When Al3CoNi2 (P-3m1, No. 164) is calculated with DFT (r2SCAN) (remark: doubtful: it includes the strain energy of another functional's geometry), the energy of mixing ΔE_mix (reference states: NiAl and CoAl, both in space group Pm-3m) is 32.59 meV/atom.